Calculated properties

With r2SCAN+rVV10, we obtain for CsZnAuS2 (Cmme) an effective mass of electrons of 0.49 mₑ. With r2SCAN+U+rVV10, we obtain for FePdBr4 (I-4, no. 82) an effective mass of electrons of 2.30 mₑ. With r2SCAN+U, we obtain for Na2V3O5(PO4)2 (Pccn, no. 56) an effective mass of electrons of 12.00 mₑ. With r2SCAN, we obtain for K2Ac2Hf3O10 (I4/mmm, no. 139) an effective mass of electrons of 0.55 mₑ. Calculations on Y4C7 (P21/c, no. 14) with HSE06 + SOC yield an effective mass of electrons of 0.25 mₑ. With r2SCAN+rVV10, we obtain for ordered Mg0.75Cd0.25Cl2 (R-3m, no. 166) an effective mass of electrons of 0.50 mₑ. Calculations on Cs2BaCd2O4 (C2/m) with r2SCAN yield an effective mass of electrons of 0.43 mₑ. With r2SCAN+rVV10, we obtain for Tl4Pu3TiS8 (R-3m, no. 166) an effective mass of electrons of 9.50 mₑ.